orthorhombic CaTiO3 (space group Pnma), (001) surface, 5.3 Å film by HSEsol → calculated smallest direct gap 4.598 eV; vs measured: bulk CaTiO3 (orthorhombic perovskite, Pnma): smallest direct gap = 3.5 eV (Gamma-Gamma, approximate)
In2Al3P4Sb (space group R3m), (11-20) surface, 8.2 Å film by LAK → calculated smallest direct gap 1.749 eV
yttrium scandium nitride (YSc2N3) (space group Cmcm), (100) surface, 17.1 Å film by HSE06 → calculated smallest direct gap 1.741 eV
wolframite-type GaNbO4, (010) surface, 11.1 Å film by EV93 → calculated smallest direct gap 2.960 eV
Sc2 Se1 Si1 (space group R-3m), (11-20) surface, 3.8 Å film by vdW-DF2 → calculated smallest direct gap 0.568 eV
Cd1 P1 S1 Se2 (space group C2/m) by GLLB-SC → calculated smallest direct gap 2.874 eV
lead telluride (PbTe2) (space group Pa-3), (001) surface, 15.3 Å film by HSEsol → calculated smallest direct gap 1.070 eV
scandium bismuth aluminum oxide (ScBi2AlO6) (space group P21/c), (010) surface, 8.4 Å film by HSE06 → calculated smallest direct gap 3.437 eV
In2 S2 Se1 Si1 (space group P-1), atomically thin sheet, 2 layers by HISS → calculated smallest direct gap 2.288 eV, hole mass (harmonic mean over directions) 0.807 m_e
cesium potassium carbide (CsKC2) (space group Pnma), (010) surface, 14.6 Å film by HISS → calculated smallest direct gap 3.890 eV
francium lithium magnesium telluride (FrLiMgTe2) (space group I-4m2), (100) surface, 11.5 Å film by HISS (remark: doubtful: the cells may differ in a second way, such as a distortion that only some of them made, so their differences needn't come from the stated change) → calculated smallest direct gap 2.517 eV
CsInBr3 (space group P-1), (010) surface, 22.5 Å film by HISS → calculated smallest direct gap 4.101 eV
O3 Se1 Sr1 (space group P21/m) by HSE12 → calculated smallest direct gap 5.525 eV
strontium iodide (SrI2) (space group R-3m), atomically thin sheet, 1 layer by r2SCAN+D3(BJ) → calculated smallest direct gap 5.133 eV
LiAuS2 (space group C2/m), (100) surface, 13.4 Å film by HSEsol → calculated smallest direct gap 1.945 eV
Cl1 F2 K1 (space group R-3m), (11-20) surface, 10.8 Å film by HSEsol → calculated smallest direct gap 5.174 eV